DFT results

## monoclinic Hf2S3 (C2/m)
DFT-r2SCAN results
remark: doubtful: two programs disagree under PBEsol
mean distance to the closest neighbouring atom: 2.507 Å
cell length b: 10.72 Å